Calculated properties

crystal, method, remark, result
gas-phase reaction CrCp2 + NH3 → CrCp(NH2) + CpH, PBE0-D3(BJ), a ground state's spin is unsure, "absolute wavenumber of the transition state's imaginary normal mode 1108 cm⁻¹; N···H separation in the TS structure for the bond undergoing scission 1.463 Å; Cr···C separation in the TS structure for the bond undergoing scission 2.910 Å; r‡(C···H), forming 1.269 Å; r‡(Cr···N), forming 1.989 Å"
gas-phase reaction ZnEt2 + NH3 → ZnEt(NH2) + C2H6, PBE0-D3(BJ), -, "absolute wavenumber of the transition state's imaginary normal mode 1520 cm⁻¹; N···H separation in the TS structure for the bond undergoing scission 1.294 Å; Zn···C separation in the TS structure for the bond undergoing scission 2.266 Å; r‡(C···H), forming 1.464 Å; r‡(Zn···N), forming 2.003 Å"
gas-phase reaction Sn(OEt)4 + H2S → Sn(OEt)3(SH) + EtOH, PBE0-D3(BJ), -, "absolute wavenumber of the transition state's imaginary normal mode 667 cm⁻¹; S···H separation in the TS structure for the bond undergoing scission 1.519 Å; Sn···O separation in the TS structure for the bond undergoing scission 2.045 Å; r‡(O···H), forming 1.356 Å; r‡(Sn···S), forming 2.736 Å"
gas-phase reaction BiCl3 + HF → BiFCl2 + HCl, PBE0-D3(BJ), -, "absolute wavenumber of the transition state's imaginary normal mode 262 cm⁻¹; F···H separation in the TS structure for the bond undergoing scission 1.120 Å; Bi···Cl separation in the TS structure for the bond undergoing scission 2.862 Å; r‡(Cl···H), forming 1.578 Å; r‡(Bi···F), forming 2.215 Å"
gas-phase reaction W(OiPr)6 + NH3 → W(NH2)(OiPr)5 + iPrOH, PBE0-D3(BJ), -, "absolute wavenumber of the transition state's imaginary normal mode 509 cm⁻¹; N···H separation in the TS structure for the bond undergoing scission 1.341 Å; W···O separation in the TS structure for the bond undergoing scission 2.384 Å; r‡(O···H), forming 1.111 Å; r‡(W···N), forming 2.194 Å"
gas-phase reaction Zn(vinyl)Cl → ZnHCl + C2H2, PBE0-D3(BJ), -, "absolute wavenumber of the transition state's imaginary normal mode 791 cm⁻¹; C···H separation in the TS structure for the bond undergoing scission 1.794 Å; Zn···C separation in the TS structure for the bond undergoing scission 2.053 Å; r‡(Zn···H), forming 1.613 Å"
the gas-phase reaction SiF3(NEtMe) → SiHF3 + MeN=CHMe, PBE0-D3(BJ), -, "absolute wavenumber of the transition state's imaginary normal mode 699 cm⁻¹; C···H separation in the TS structure for the bond undergoing scission 1.847 Å; Si···N separation in the TS structure for the bond undergoing scission 1.815 Å; r‡(Si···H), forming 1.644 Å"
gas-phase reaction TiBr4 + NH3 → TiBr3(NH2) + HBr, PBE0-D3(BJ), -, "absolute wavenumber of the transition state's imaginary normal mode 324 cm⁻¹; N···H separation in the TS structure for the bond undergoing scission 1.242 Å; Ti···Br separation in the TS structure for the bond undergoing scission 3.737 Å; r‡(Br···H), forming 1.723 Å; r‡(Ti···N), forming 1.970 Å"
the gas-phase reaction Sn(tBu)(NMe2)3 + H2O → Sn(tBu)(NMe2)2(OH) + HNMe2, PBE0-D3(BJ), -, "absolute wavenumber of the transition state's imaginary normal mode 913 cm⁻¹; O···H separation in the TS structure for the bond undergoing scission 1.231 Å; Sn···N separation in the TS structure for the bond undergoing scission 2.188 Å; r‡(N···H), forming 1.255 Å; r‡(Sn···O), forming 2.409 Å"
gas-phase reaction Mo((CH3)3CN)2(N(CH3)2)2 → Mo((CH3)3CN)2(CH3NCH2) + HN(CH3)2, PBE0-D3(BJ), -, modulus of the imaginary harmonic frequency of the transition structure 1533 cm⁻¹; TS C···H distance (bond cleavage) 1.462 Å; TS Mo···N distance (bond cleavage) 2.126 Å; d(N–H) at the transition state for the incipient bond 1.342 Å
gas-phase reaction Si(OMe)3(OEt) → SiH(OMe)3 + MeCHO, PBE0-D3(BJ), -, "absolute wavenumber of the transition state's imaginary normal mode 458 cm⁻¹; C···H separation in the TS structure for the bond undergoing scission 1.493 Å; Si···O separation in the TS structure for the bond undergoing scission 2.165 Å; r‡(Si···H), forming 1.574 Å"
the gas-phase reaction Zn(C2H5)I → ZnHI + C2H4, PBE0-D3(BJ), -, modulus of the imaginary harmonic frequency of the transition structure 845 cm⁻¹; TS C···H distance (bond cleavage) 1.68 Å; TS Zn···C distance (bond cleavage) 2.069 Å; d(Zn–H) at the transition state for the incipient bond 1.662 Å